DFT results

MoVS₂Te₂ in No. 156 | r²SCAN+D3(BJ) | calculated energy gap 0.00 eV
cubic double perovskite Sr₂CrWO₆ | DFT-PBEsol | mean atomic volume 11.8 Å^3/atom
NaLiNb₂O₆ in No. 155 | HSE06@PBE | calculated energy gap 4.27 eV
Sr₃Hf₃Al₁₆ in No. 12, -1% biaxial strain in the (001) plane | DFT-PBE | longest Al bond length in the first coordination shell 3.342 angstrom | ε_⊥ (normal to the (001) plane) 1.271 %
ordered AlP₀.₅As₀.₅ in No. 31 | PBE+D3(BJ) | E_f -0.53 eV/atom
PtRhAl4 in P4/mmm | DFT-PBE | density of states within about 0.2 eV of the Fermi energy 0.425 states/eV per atom
ordered WS₀.₂₅Se₁.₇₅ in No. 156, +2.4% biaxial strain in the (0001) plane | PBE+D3(BJ) | hole effective mass (harmonic mean over directions) 0.815 m_0 | E_strained − E_unstrained 15.89 meV per atom | average in-plane normal stress (+ tensile, − compressive) 5.291 GPa
In₄GaAlN₆ in No. 156, +2% uniaxial strain along [11-20] | PET-OMat-S (machine-learned potential) | mean atomic volume 14.6 Å^3/atom